DFT results

| Crystal | Space group | System | Functional | Remark | Result |
|---|---|---|---|---|---|
| orthorhombic SeSn2Te | Pmc2_1 | temperature: 300 | Boltzmann equation in r²SCAN+rVV10 | - | mean lattice thermal conductivity at 300 K by the Boltzmann equation in r2SCAN 1.12 W/(m K); lattice thermal conductivity in its worst direction at 300 K by the Boltzmann equation in r2SCAN 0.67 W/(m K); ratio of the best direction's lattice thermal conductivity to the worst's at 300 K by the Boltzmann equation in r2SCAN 2.63; mean width of the phonons, as a share of their frequency, at 300 K by the Boltzmann equation in r2SCAN 2.32 %; share of the lattice thermal conductivity that is tunnelling between modes at 300 K by the Boltzmann equation in r2SCAN 6.43 % |
| chalcopyrite beryllium silicon nitride | - | temperature: 300, grain: 20 | Boltzmann equation in r²SCAN | - | mean lattice thermal conductivity at 300 K by the Boltzmann equation in r2SCAN 179.39 W/(m K); lattice thermal conductivity in its worst direction at 300 K by the Boltzmann equation in r2SCAN 166.61 W/(m K); ratio of the best direction's lattice thermal conductivity to the worst's at 300 K by the Boltzmann equation in r2SCAN 1.23; mean width of the phonons, as a share of their frequency, at 300 K by the Boltzmann equation in r2SCAN 0.14 %; share of the lattice thermal conductivity that is tunnelling between modes at 300 K by the Boltzmann equation in r2SCAN 0.35 %; mean lattice thermal conductivity in r2SCAN at 300 K in grains of 20 nm 26.5 W/(m K) |
| Pt6AsS11 | P2/m | - | Boltzmann equation in r²SCAN | without scattering by electrons | mean lattice thermal conductivity at 300 K by the Boltzmann equation in r2SCAN 30.19 W/(m K) |
| monoclinic O8Pd3Sn | P2/m | temperature: 300 | Boltzmann equation in r²SCAN | - | mean lattice thermal conductivity at 300 K by the Boltzmann equation in r2SCAN 41.47 W/(m K); lattice thermal conductivity in r2SCAN at 300 K in the worst direction 4.34 W/(m K); ratio of the lattice thermal conductivity in r2SCAN at 300 K in the best direction to that in the worst 21.2; mean width of the phonons, as a share of their frequency, in r2SCAN at 300 K 0.4 %; share of the lattice thermal conductivity that is tunnelling between modes at 300 K by the Boltzmann equation in r2SCAN 0.71 % |